Calculations on H adatom on Al/Rh-terminated RhAl(110) with 7.9 CH3 per nm² preadsorbed (A = 1.01 nm²) with rev-vdW-DF2 yield a closest H(ads)–Rh(surf) contact of 1.77 Å and a closest H(ads)–Al(surf) contact of 1.86 Å.